Computed values

rev-vdW-DF2 predicts that In2AuCo2 (P3m1, trigonal) has a net magnetization of 0.23 μB per atom.